Calculations on TaGeAs [P4/nmm] with PET-OMat-S (machine-learned potential) yield a stiffness matrix element C44 of 77.33 GPa, a Poisson's ratio from the Hill-averaged bulk and shear moduli of 0.258, a polycrystalline P-wave velocity of 4.873 km s⁻¹, a vt (polycrystal) of 2.781 km s⁻¹ and a Debye temperature from elastic wave velocities of 355.9 K.

Calculations on Br2Cl2I2Rb2Te [C2/m] (-1.5% uniaxial strain along [010]) with GGA-PBEsol yield a directional harmonic mean hole mass ⟨1/mh*⟩⁻¹ of 1.043 m_e, an elastic strain energy of 0.332 meV per atom and a uniaxial stress (+ tensile, − compressive) of -0.165 GPa.

With N12-SX, we obtain for monoclinic AgCNS (+3% uniaxial strain along [100], other dimensions held) a calculated lowest direct bandgap of 3.762 eV.

Calculations on WCoNi2Al4 [P4/mmm] with MS-B86bl yield a magnetic moment of 0.19 Bohr magnetons per atom.

Calculations on Al2Ga2N3P [R3m] (-1% biaxial strain in the (0001) plane) with r²SCAN yield a lattice parameter a of 3.249 Å, a c of 33.18 Å, a D_calc of 4.376 g/cm³, an average nearest-neighbour interatomic distance of 1.973 Å, a shortest N nearest-neighbour distance of 1.891 Å and a longest N–neighbour distance in the first coordination sphere of 1.981 Å.

Calculations on Ni5Si [Pmmn] (no spin) with AM05 (remark: doubtful: it includes the strain energy of another functional's geometry) yield a total energy relative to the FM-initialised calculation of -0.01 meV per Ni atom.

Calculations on C6H3Cl2NO2 [P21/m] (at 6 GPa) with HSE06+D3(BJ) (remark: doubtful) yield a directional harmonic mean hole mass ⟨1/mh*⟩⁻¹ of 2.724 m_e.

With TM, we obtain for Al3As4Ga4Sb3 [Imm2] an average electron effective mass of 0.07 m_e.

With MACE-MPA-0 (machine-learned potential), we obtain for W4Ir3RhCo2 [C2] a K0 of 277 GPa.

With HSE, we obtain for Co3V [P63/mmc] (-2% biaxial strain in the (10-10) plane) a DOS near EF (about ±0.4 eV) of 0.328 states/eV per atom, an elastic strain energy of 16.48 meV per atom and a mean in-plane stress σ∥ (positive = tensile) of -13.13 GPa.

With DFT-LDA, we obtain for As2BiIn4Sb [P-4m2] (remark: doubtful: it includes the strain energy of another functional's geometry) an E_form of -0.09 eV per atom.

With GGA-PBEsol, we obtain for Cu4Ti3 [I4/mmm] (+1.5% uniaxial strain along [110], other dimensions held) a calculated energy gap of 0.00 eV.